Computed values

rock salt AlN with Zn on 16.7% of the cation sites and Zr on 16.7% of the cation sites, stress-free, one quasi-random Al32Zn8Zr8N48 cell | r²SCAN+rVV10 (remark: not checked against measurements) | a lattice parameter 4.211 Å
wurtzite ZnO containing 25 at.% strontium relative to total cations, stress-free, one quasi-random Zn36Sr12O48 cell | r2SCAN (remark: not checked against measurements) | longitudinal sound velocity v33^D 5.52 km s⁻¹
the reaction AlCpCl* → Al(Cp)* + Cl* on Al/Co-terminated CoAl(110) | optB88-vdW//rev-vdW-DF2 (remark: the same calculation in rev-vdW-DF2 missed its lab check) | Ea from the adsorbed reactant 0.89 eV
W in place of one N atom in the top plane of the N-terminated ε-TaN(10-11) surface, W relaxes off the site | rev-vdW-DF2 | W z-coordinate relative to the top atoms of the clean slab (positive towards vacuum) 0.68 Å | W offset from the lattice site 1.16 Å | W–N nearest-neighbour distance 2.21 Å | W–Ta nearest-neighbour distance 2.52 Å | Bader net atomic charge Q(W) -0.32 e | maximum host-atom displacement 0.17 Å
gas-phase reaction Cu(acac)(SMe2) → Cu(acac) + Me2S, acac: acetylacetonato | a collision-limit estimate on PBE0-D3(BJ) (remark: not checked against measurements) | upper-limit estimate of log10(k∞ / s⁻¹) at T = 200 °C 3.4 | upper-limit estimate of log10(k∞ / s⁻¹) at T = 300 °C 6.0 | upper-limit estimate of log10(k∞ / s⁻¹) at T = 400 °C 7.7
4H-SiC, B-vacancy pair (B_{Si}–V_{C}), on the hexagonal site of C and the quasi-cubic site of Si, net spin 1 μB at charge 0 and 0 μB at charge -1 | HISS | configuration-coordinate difference ΔQ between the q = 0 and q = -1 equilibrium geometries 1.77 amu^½ Å | max. atomic displacement, 0/-1 0.23 Å
gaseous WOCl3, name: trichlorooxotungsten | PBE0-D3(BJ)//ωB97X-D3(BJ) (remark: not checked against measurements) | vertical IE 8.44 eV | adiabatic ionization energy 7.99 eV | vertical electron affinity 1.99 eV | adiabatic electron affinity EA_ad 2.36 eV | vertical detachment energy of the anion 2.87 eV
clean Cu(111), reaction [C4H9S]* + Hf(MeCp)2Me(OMe) → Me* + [C4H9S]Hf(MeCp)2(OMe)* (Hf(MeCp)2Me(OMe) = methoxo(methyl)bis(methylcyclopentadienyl)hafnium) at a full inhibitor layer of butanethiol (bound by BuSH → C4H9S* + ½ H2; 6.1 per nm²), 1.48 nm² cell, gas at 10 Pa | transition-state theory on r²SCAN+rVV10 (remark: not checked against measurements; a higher saddle may lie on the way; a product has no bond to the surface, and might desorb; a surface atom is drawn up, over an unknown barrier; an inhibitor lifts off the surface, over an unknown barrier; from a constrained structure, not a true saddle; includes a rearrangement of the surface; the top may be a constrained point on the way into the layer; with estimated vibrations) | log10(k_−1/s⁻¹) for the reverse step at 250 °C 5.8
gaseous As(O)H, name: hydridooxoarsenic | binary-encounter-Bethe (BEB) theory on Hartree-Fock orbitals with an ωB97M-V threshold (remark: not checked against measurements) | σ_ion (total, electron impact, 12 eV) 0.257 Å² | σ_ion (total, electron impact, 15 eV) 0.836 Å² | σ_ion (total, electron impact, 20 eV) 2.02 Å² | σ_ion (total, electron impact, 30 eV) 3.69 Å² | σ_ion (total, electron impact, 50 eV) 5.03 Å² | σ_ion (total, electron impact, 70 eV) 5.33 Å²
amorphous SiO2 surface bearing 4.1 OH groups per nm², reaction O-H* + O-W(NtBu)2(NMe2)* → (O)2W(NtBu)2* + HNMe2 (later ligand exchange; following O-H* + W(NtBu)2(NMe2)2 → O-W(NtBu)2(NMe2)* + HNMe2; the grafted W is bonded to one O of the surface), 1.45 nm² cell | ωB97M-V//r²SCAN+rVV10 (remark: not checked against measurements; may be largely strain; one patch of a glass that a learned potential made) | reaction energy ΔEr to the isolated products 0.72 eV | ΔEr to the adsorbed product state, prior to desorption -0.12 eV | E_des (product) 0.84 eV
a free-standing (100) film of 6 cation layers cut from rutile (P42/mnm) TiO2, 2×2 cell, with 1 H2O taken up on each face per 54 Å² cell | one-shot HSE06 on r²SCAN+rVV10 orbitals and geometries (remark: not checked against measurements; sensitive to the arrangement of H; one-shot gaps come out too wide in this compound; the k-mesh can miss a band edge) | electron affinity E_vac − EC (avg. of both sides) 4.13 eV | theoretical bandgap (counting any surface states) 4.15 eV
gaseous Si(OMe)3(OEt)⁺, doublet, cation of: ethoxytrimethoxysilane | ωB97X-D3(BJ) | zero-point energy 5.424 eV
Ge-doped monoclinic Hf0.25Zr0.75O2 (P21/c) with 6.25% of cation sites substituted, stress-free, one quasi-random Zr23Hf7Ge2O64 cell | HSE06 on r²SCAN+rVV10 geometries (remark: not checked against measurements) | highest occupied level relative to that of the polar Pca2_1 phase, aligned at the anions 0.03 eV | conduction band minimum relative to that of the polar Pca21 phase (aligned at the anions) -0.24 eV
alpha-CaF2, As dopant on a Ca site (As_{Ca}) | HSE06 (remark: this charge state isn't settled) | shortest As–F separation, defect charge -1 2.11 Å | off-center displacement of As (charge state -1) 1.10 Å | shortest As–F separation, defect charge -2 2.13 Å | off-center displacement of As (charge state -2) 1.01 Å | shortest As–F separation, defect charge -3 2.21 Å | off-center displacement of As (charge state -3) 1.19 Å
adsorbed RhCl3 on Rh(211) | optB88-vdW//rev-vdW-DF2 (remark: the same calculation in rev-vdW-DF2 missed its lab check on binding energies; some starts fell apart, so it may be short-lived) | Gibbs free energy change on adsorption (harmonic) at 200 °C and 10 Pa -4.68 eV | Gibbs free energy change on adsorption (harmonic) at 300 °C and 10 Pa -4.40 eV | Gibbs free energy change on adsorption (harmonic) at 400 °C and 10 Pa -4.11 eV
surface reaction BCl* + H* → HCl* + B* on the Co(0001) surface | optB88-vdW//rev-vdW-DF2 (remark: not checked against measurements) | surface reaction energy ΔE, each adsorbate in its own cell 2.02 eV
As + Kr system (two neutral atoms in free space), lowest electronic state found, relative to the separate atoms | scalar-relativistic ωB97M-V (remark: not checked against measurements) | potential energy of interaction with the atoms 3.5 Å apart 0.037 eV | potential energy of interaction with the atoms 3.75 Å apart 0.004 eV
dissociation of SiH3O into Si(O)H2 and H in the gas phase, parent molecule: siloxy radical | r²SCAN-D4//ωB97X-D3(BJ) (remark: not checked against measurements) | dissociation energy at 0 K 1.39 eV
decomposition of chemisorbed or physisorbed CH3C(CH)NH to surface-bound CH3C(CH)N and H on Al/Ni-terminated NiAl(110) | r²SCAN+rVV10//rev-vdW-DF2 (remark: not checked against measurements) | surface reaction energy ΔE, each adsorbate in its own cell 0.00 eV
wurtzite ZnO with Be on 8.33% of the cation sites, (0001) film at +2% biaxial strain, one quasi-random Zn44Be4O48 cell | r²SCAN+rVV10 | crystallographic density 5.578 g/cm3 | effective polar phonon frequency perpendicular to c 406 cm⁻¹ | ω_eff,∥ of the polar phonons (∥ c) 376 cm⁻¹
gas-phase dissociation SiEtF2 → SiF2 + C2H5 | r²SCAN-D4//ωB97X-D3(BJ) (remark: not checked against measurements) | dissociation energy at 0 K 1.74 eV
Al8Mo3 in C2/m | r²SCAN + spin-orbit coupling (remark: not checked against measurements; it has a gap in HSE06, so may be no metal) | G/A (ballistic) across (001) 0.0175 ×10¹⁵ S/m² | G/A (ballistic) across (100) 0.0191 ×10¹⁵ S/m² | G/A (ballistic) across (010) 0.0131 ×10¹⁵ S/m² | G/A (ballistic) across (110) 0.0139 ×10¹⁵ S/m² | G/A (ballistic) across (101) 0.0189 ×10¹⁵ S/m² | G/A (ballistic) across (011) 0.0138 ×10¹⁵ S/m²
substitutional S on the Al sublattice at the Σ5 (310)/[001] STGB in θ-CuAl2, one solute atom per 0.91 nm² | RPBE (remark: not checked against measurements) | energy change on moving the solute from a substitutional site in bulk CuAl2 to the most stable segregation site -0.96 eV
one ruthenium atom incorporated on the nickel sublattice of NiSi at 5.0 Å below the Ni/Si-terminated (010) face, axes b < a < c | rev-vdW-DF2 (remark: this method missed its lab check on pure metals) | incorporation energy of Ru in place of Ni with respect to crystalline Ru and ferromagnetic crystalline Ni 0.13 eV